Q: What does r2SCAN meta-GGA give for an H at an O vacancy site in amorphous In Ga oxide with In and Ga in the atomic ratio 2:1 (17 sampled sites that can trap electrons, Fermi level at the conduction band minimum) (remark: a learned potential made the glass; not checked against measurements)?
A: The share of sites whose stable charge is +1 is 100 %.